At the PET-MAD-S 1.6 (machine-learned potential) level, AlGaB<sub>2</sub>As<sub>4</sub> (P-42m, No. 111) (remark: doubtful: the cell and its end members may not have kept one structure) shows an energy of mixing from Al3GaAs4 and GaB3As4 in the P-43m structure of 98.10 meV/atom.